Computed values

1. ferroelectric o-phase (Pca21) Hf0.5Zr0.5O2 (001) layer between two grounded Mo (110) contacts, thickness 8 cation layers, ordered alloy, in-plane biaxial strain +2%, bcc-Mo strained to the film's lattice, single domain, abrupt interfaces, cubic fluorite as the polarization reference: RPBE on r²SCAN+rVV10 geometries (remark: the same calculation in r2SCAN+rVV10 missed its lab check; includes any change in the interface's bonding) Φ_n(P away from electrode) − Φ_n(P toward electrode) 0.09 eV
2. short-circuited Pt/PbTiO3/Pt heterostructure (tetragonal P4mm film, all layers (001)-oriented), 17 cation planes thick, ending in TiO2, fcc Pt strained to fit the film, abrupt single-domain model, with Sn in place of all the outermost cations at its top interface, at the top electrode: PBEsol with a finer k-mesh on r²SCAN+rVV10 geometries (remark: the same calculation in r2SCAN+rVV10 missed its lab check; carriers spilled into the film in r2SCAN+rVV10, so barriers and fields reflect a pinned band edge, not the interface; includes any change in the interface's bonding) Φ_n(P away from electrode) − Φ_n(P toward electrode) -1.39 eV
3. a shorted capacitor of wurtzite AlN (0001) between RuAl(110) electrodes, 8 cation planes thick, CsCl-type RuAl strained to fit the film, abrupt single-domain model: PBEsol on r²SCAN+rVV10 geometries (remark: the same calculation in r2SCAN+rVV10 missed its lab check; the electrode is strained by up to 6.2%; an electrode reconstructed; includes any change in the interface's bonding) Φ_n(P away from electrode) − Φ_n(P toward electrode) -0.29 eV
4. shorted SrMoO3(001)/BaTiO3(001)/SrMoO3(001) MFM stack (tetragonal P4mm ferroelectric, MoO2 electrode termination), film: 17 cation layers, termination: BaO, electrodes: SrMoO3 (cubic perovskite) strained to the film, model: abrupt single-domain: PBEsol on r²SCAN+rVV10 geometries (remark: the same calculation in r2SCAN+rVV10 missed its lab check; carriers spilled into the film in r2SCAN+rVV10, so barriers and fields reflect a pinned band edge, not the interface; includes any change in the interface's bonding) Φ_n(P away from electrode) − Φ_n(P toward electrode) 0.50 eV
5. short-circuited VN(111)/HfO2(001)/VN(111) capacitor with a polar Pca2_1 film and N-terminated electrodes, film thickness 8 cation planes, misfit strain taken up by rock-salt VN, sharp interfaces, no domain walls, P measured from cubic fluorite: LDA on r²SCAN+rVV10 geometries (remark: the same calculation in r2SCAN+rVV10 missed its lab check; an electrode reconstructed; includes any change in the interface's bonding) Φ_n(P away from electrode) − Φ_n(P toward electrode) -1.41 eV
6. MFM capacitor of tetragonal (P4mm) BaTiO3 (001) with its Ir-terminated IrAl(001) top and bottom electrodes shorted, 17 cation layers, BaO-terminated, CsCl-type IrAl strained to match the film, abrupt interfaces, single domain: PBEsol on r²SCAN+rVV10 geometries (remark: the same calculation in r2SCAN+rVV10 missed its lab check; the electrode is strained by up to 6.2%; carriers spilled into the film in r2SCAN+rVV10, so barriers and fields reflect a pinned band edge, not the interface; includes any change in the interface's bonding) Φ_n(P away from electrode) − Φ_n(P toward electrode) -0.86 eV
7. ferroelectric o-phase (Pca21) Hf0.5Zr0.5O2 (001) layer between two grounded Pt (111) contacts, idealized single-domain stack with sharp interfaces, ordered alloy film of 8 cation planes, its in-plane lattice imposed on cubic close-packed Pt, polarization taken as the change from cubic fluorite: LDA on r²SCAN+rVV10 geometries (remark: the same calculation in r2SCAN+rVV10 missed its lab check; the electrode is strained by up to 5.7%; an electrode reconstructed; includes any change in the interface's bonding) Φ_n(P away from electrode) − Φ_n(P toward electrode) -0.11 eV
8. a shorted capacitor of polar (Pca21) HfO2 (001) between Ru(0001) electrodes, 8 cation planes thick, hcp Ru strained to fit the film, abrupt single-domain model, polarization counted from cubic fluorite: RPBE on r²SCAN+rVV10 geometries (remark: the same calculation in r2SCAN+rVV10 missed its lab check; the electrode is strained by up to 6.4%; includes any change in the interface's bonding) Φ_n(P away from electrode) − Φ_n(P toward electrode) -0.20 eV
9. a shorted capacitor of tetragonal (P4mm) BaTiO3 (001) between Ir(001) electrodes, 16 cation planes thick, ending in TiO2 below and BaO above, fcc Ir strained to fit the film, abrupt single-domain model, at the top electrode: TASK on r²SCAN+rVV10 geometries (remark: the same calculation in r2SCAN+rVV10 missed its lab check; carriers spilled into the film in r2SCAN+rVV10, so barriers and fields reflect a pinned band edge, not the interface; includes any change in the interface's bonding) Φ_n(P away from electrode) − Φ_n(P toward electrode) -1.22 eV
10. wurtzite-phase Al0.67Sc0.33N(0001) layer between two aluminum (111) contacts held at the same potential, 8 cation planes thick, ordered alloy with zigzag chains of the rarer cation, fcc Al strained to fit the film, abrupt single-domain model, with 1/3 N removed for each outermost cation at its top interface, at the top electrode: LDA on r²SCAN+rVV10 geometries (remark: the same calculation in r2SCAN+rVV10 missed its lab check; an electrode reconstructed; a band edge may be pinned at the Fermi level; includes any change in the interface's bonding) Φ_n(P away from electrode) − Φ_n(P toward electrode) 0.24 eV
11. a shorted capacitor of polar (Pca21) HfO2 (111) between Pt(111) electrodes, 6 cation planes thick, fcc Pt strained to fit the film, abrupt single-domain model, polarization counted from cubic fluorite: PBEsol with a finer k-mesh on r²SCAN+rVV10 geometries (remark: the same calculation in r2SCAN+rVV10 missed its lab check; an electrode reconstructed; includes any change in the interface's bonding) Φ_n(P away from electrode) − Φ_n(P toward electrode) -0.12 eV
12. short-circuited metal-ferroelectric-metal capacitor with (001)-oriented Pca21 Hf0.5Zr0.5O2 and RhAl(110) electrodes, monodomain ordered-alloy ferroelectric 8 cation layers thick, CsCl-type RhAl constrained to its in-plane lattice, abrupt interfaces, polarization with respect to Fm-3m fluorite: PBEsol with a finer k-mesh on r²SCAN+rVV10 geometries (remark: the same calculation in r2SCAN+rVV10 missed its lab check; includes any change in the interface's bonding) Φ_n(P away from electrode) − Φ_n(P toward electrode) -0.32 eV